Computed values

According to EAM (force field), AgCu2Al2 (space group R3m) has a c44 of 31.18 GPa, a Poisson's ratio (Hill) of 0.361, a longitudinal sound velocity v_l (polycrystalline) of 4.996 km/s, an isotropic aggregate V_S of 2.333 km/s and a Debye temperature from elastic constants of 317.1 K. According to MACE-MPA-0 (machine-learned potential), CdCoO2 (space group R3m) (remark: not the ground state) has a c44 of 11.49 GPa, a Poisson's ratio (Hill) of 0.412, a longitudinal sound velocity v_l (polycrystalline) of 4.966 km/s, an isotropic aggregate V_S of 1.917 km/s and a Debye temperature from elastic constants of 265.9 K.